EAM (force field) predicts that Ti4MoCu3 (P4/mmm) has a compression modulus of 124 GPa.